At the PBE+D3(BJ) level, an ordered Ge0.5Si0.5O2(100) slab (space group Pmn21) (7.0 Å thick film) (remark: doubtful: it includes the strain energy of another functional's geometry) shows a surface energy γ of 2.57 J/m2.

At the TPSS level, Zn_Sn[0] in normal spinel zinc orthostannate (pure-element reservoirs, 28-atom supercell) (remark: doubtful: it includes the strain energy of another functional's geometry) shows a formation energy of 3.13 eV.

At the PBE level, ordered Ga0.5Al0.125In0.375Sb (space group R3m) (remark: doubtful: it includes the strain energy of another functional's geometry) shows a ΔH_mix relative to GaAlSb2 (R3m) and GaInSb2 (R3m) of 2.791 meV/atom.

According to PBE, a CV2(10-10) slab (space group P-3m1) (9.9 Å thick film) has a DOS near EF (about ±0.2 eV) of 0.827 states/eV per atom.